Simulation summary

Q: What does r2SCAN give for an O atom (bonded to 1 In, 1 Ga and 2 Zn; 2.80 Å from the defect) at an O vacancy holding two H (charge +2; as one H on metal and a hydroxyl; the missing O was bonded to 2 In, 1 Ga and 1 Zn; nearest metals In at 2.0 Å, Zn at 2.1 Å, Ga at 2.3 Å, In at 2.8 Å and Zn at 3.2 Å) in amorphous form of InGaZnO4 (remark: such values missed their lab check; a learned potential made the glass; the sign means little, as η is near 1)?
A: The NQCC C_Q for ¹⁷O is 2.26 MHz and the η (EFG) is 0.98.

Q: What does HSE06 on r2SCAN geometries give for an O atom (bonded to 2 Ga and 1 Zn at 1.82 to 1.99 Å) in amorphous In-Ga-Zn oxide (In:Ga:Zn = 2:2:1) (defect-free, quenched sample 7) (remark: such values missed their lab check; a learned potential made the glass)?
A: The NQCC C_Q for ¹⁷O is 5.28 MHz.